Q: What does DFT (PBEsol) give for a neutral In-on-Se antisite in In4Sb3Se [I-42m] (32-atom cell, from the pure elements)?
A: The defect formation energy is 0.5 eV.

Q: What does DFT (PBEsol) give for neutral antisite W on the Ir sublattice in Nb6WIr [Amm2, orthorhombic] (32-atom cell, from the pure elements) (remark: doubtful)?
A: The defect formation energy is 1.4 eV.

Q: What does HSE06 hybrid DFT give for a neutral vacancy on the O sublattice (5-fold site) in Ba2YZrO6 [C2/m, monoclinic] (30-atom cell, from the pure elements) (remark: doubtful: it includes the strain energy of another functional's geometry)?
A: The defect formation energy is -1.7 eV.

Task: estimate the HSE06 hybrid DFT result for a neutral O vacancy (site 7 of 9) in TiNbO4 [Cm] (36-atom cell, from the pure elements) (remark: doubtful: it includes the strain energy of another functional's geometry).
Answer: defect formation energy 6.0 eV

Q: What does r2SCAN meta-GGA give for a neutral vacancy on the Ga sublattice (site 1 of 3) in Ba2AgGa4Ge3 [P-4m2, tetragonal] (30-atom cell, from the pure elements)?
A: The defect formation energy is 0.0 eV.

Q: What does HSE06 hybrid DFT give for a neutral Se interstitial in CdHg3SeTe3 [Amm2] (32-atom cell, from the pure elements) (remark: doubtful: it includes the strain energy of another functional's geometry)?
A: The defect formation energy is 1.4 eV.

Q: What does HSE06 hybrid DFT give for neutral antisite Ag on the In sublattice (site 1 of 2) in Ag12In3Sn [Fmmm, orthorhombic] (32-atom cell, from the pure elements) (remark: doubtful: it includes the strain energy of another functional's geometry)?
A: The defect formation energy is 0.1 eV.

Task: estimate the DFT (PBEsol) result for neutral antisite As on the Sb sublattice in Zr10CrSb4As [C2, monoclinic] (32-atom cell, from the pure elements).
Answer: defect formation energy -0.4 eV

Q: What does BLYP give for a neutral vacancy on the Cl sublattice (site 2 of 2) in AgCuTl2Cl6 [I4/mmm, tetragonal] (30-atom cell, from the pure elements) (remark: doubtful: it includes the strain energy of another functional's geometry)?
A: The defect formation energy is 0.3 eV.

Q: What does PET-OMAD-S+D3(BJ) (machine-learned potential) give for neutral antisite Ga on the In sublattice (site 1 of 2) in In3Ga2N5 [Imm2, orthorhombic] (30-atom cell, from the pure elements)?
A: The defect formation energy is -1.1 eV.

Task: estimate the r2SCAN meta-GGA result for a neutral H interstitial in Ca2Ir4ZnGa3 [P-4m2, tetragonal] (40-atom cell, from the pure elements).
Answer: defect formation energy -0.1 eV

Task: estimate the r2SCAN+rVV10 result for a neutral vacancy on the O sublattice in MgH4O2At2 [C2/m, monoclinic] (36-atom cell, from the pure elements) (remark: doubtful: it includes the strain energy of another functional's geometry).
Answer: defect formation energy 3.8 eV

Q: What does SevenNet-l3i5 (machine-learned potential) give for a neutral vacancy on the Na sublattice in NaAgIn2Te4 [I-4, tetragonal] (32-atom cell, from the pure elements)?
A: The defect formation energy is 1.6 eV.

Task: estimate the MACE-MPA-0+D3(BJ) (machine-learned potential) result for a neutral Sc vacancy (site 2 of 2) in YSc4AlN6 [P2/m] (24-atom cell, from the pure elements).
Answer: defect formation energy 8.4 eV

Q: What does SevenNet-0 (machine-learned potential) give for neutral antisite Sn on the Ge sublattice (site 1 of 2) in HfSnGe2O8 [Imm2, orthorhombic] (36-atom cell, from the pure elements)?
A: The defect formation energy is -0.1 eV.

Task: estimate the DFT (PBEsol) result for a neutral Xe interstitial in EuNiGe3 [I4mm, tetragonal] (25-atom cell, from the pure elements).
Answer: defect formation energy 8.7 eV